{"formula": "AlIn₃O₆", "sg": "P6̄m2, #187", "case": "ε_[112̄0] = -0.8%, uniaxial", "xc": "HSE", "average strain perpendicular to the loading direction [%]": 0.298}
{"formula": "Mg₂CaP₂", "sg": "P3̄m1, #164", "case": "ε_[0001] = -2.4%, uniaxial", "xc": "r²SCAN", "average strain perpendicular to the loading direction [%]": 0.445}
{"formula": "Sn₃HfO₈", "sg": "P4̄m2, #115", "case": "ε_[001] = -1.5%, uniaxial", "xc": "r²SCAN", "average strain perpendicular to the loading direction [%]": 0.466}
{"formula": "Ge₃C", "sg": "R3m, #160", "case": "ε_[112̄0] = -0.75%, uniaxial", "xc": "r²SCAN", "average strain perpendicular to the loading direction [%]": 0.168}
{"formula": "rutile tin dioxide", "sg": "P4₂/mnm, #136", "case": "ε_[001] = +1.2%, uniaxial", "xc": "r²SCAN", "average strain perpendicular to the loading direction [%]": -0.415}
{"formula": "wurtzite cadmium sulfide", "sg": "P6₃mc, #186", "case": "ε_[11̄00] = -0.5%, uniaxial", "xc": "r²SCAN", "average strain perpendicular to the loading direction [%]": 0.183}
{"formula": "Ta4Cr3", "sg": "P6/mmm", "case": "+1.2% uniaxial strain along [0001]", "xc": "r²SCAN", "average strain perpendicular to the loading direction [%]": -0.279}
{"formula": "GaAuTe₂", "sg": "I4̄2d, #122", "case": "ε_[110] = +3.6%, uniaxial", "xc": "GGA-PBEsol", "average strain perpendicular to the loading direction [%]": -1.194}
{"formula": "beryllium telluride (BeTe)", "sg": "P4₂/mnm, #136", "case": "ε_[110] = +2%, uniaxial", "xc": "r²SCAN", "average strain perpendicular to the loading direction [%]": -0.591}
{"formula": "MoW₃S₅Se₃", "sg": "P3m1, #156", "case": "ε_[112̄0] = +0.8%, uniaxial", "xc": "r2SCAN+D3(BJ)", "average strain perpendicular to the loading direction [%]": -0.147}
{"formula": "GaInP₂", "sg": "P3m1, #156", "case": "ε_[11̄00] = -1.5%, uniaxial", "xc": "r²SCAN", "average strain perpendicular to the loading direction [%]": 0.365}
{"formula": "Ga₄Co₃Mn", "sg": "P4/mmm, #123", "case": "ε_[001] = +2%, uniaxial", "xc": "r²SCAN", "average strain perpendicular to the loading direction [%]": 0.090}